Computed values

| formula | case | functional | remark | transition-state energy relative to that on the clean surface, both referenced to the gas phase [eV] |
|---|---|---|---|---|
| *MoCl5 → *MoCl4 + *Cl on C2H5*-precovered Mo(110), 3.6 C2H5* nm⁻² | 1.12 nm² cell | optB88-vdW//rev-vdW-DF2 | the same calculation in rev-vdW-DF2 missed its lab check on clean surfaces' barriers; the clean surface's value is doubtful; only an estimate, as no saddle converged; further bonds break past the saddle | 0.59 |
| the reaction Ru(C6H6)(chd)* → Ru(cyclo[CCHCHCHCHCH])(chd)* + H* on Ru(0001) precovered with 2.5 CN per nm² | 1.59 nm² cell, chd: 1,3-cyclohexadiene | r2SCAN+rVV10//rev-vdW-DF2 | the same calculation in rev-vdW-DF2 missed its lab check on clean surfaces' barriers; the clean surface's cell may differ in width | -0.24 |
| elementary step RhCl(PF3)2* + Si* ⟶ Rh(PF3)2* + SiCl* on Si-precovered Rh(111) at 10.2 Si per nm² | 1.57 nm² cell | r2SCAN+rVV10//rev-vdW-DF2 | the same calculation in rev-vdW-DF2 missed its lab check on clean surfaces' barriers; the clean surface's value is doubtful; the barrier may be too low, as DFT didn't follow the whole path; the slab's lower magnetic state isn't used; the clean surface's cell may differ in width | 0.66 |